Computed values

rVV10 run on CrI3 [P-31m], neutral I monovacancy, 24-atom cell, Cr-rich finished: formation energy E_f = 1.14 eV
AM05 run on Al2PSb [R3m], neutral antisite Al on the Sb sublattice (site 1 of 2), 72-atom cell, from the pure elements (remark: doubtful: it includes the strain energy of another functional's geometry) finished: formation energy E_f = 1.91 eV
HSE run on MgPbSSe [P-6m2], neutral antisite Pb on the Se sublattice, 32-atom cell, from the pure elements (remark: doubtful: it includes the strain energy of another functional's geometry) finished: formation energy E_f = 3.58 eV
r²SCAN run on ScGaAlN3 [P6_3mc], neutral antisite Sc on the Ga sublattice, 36-atom cell, from the pure elements finished: formation energy E_f = -2.54 eV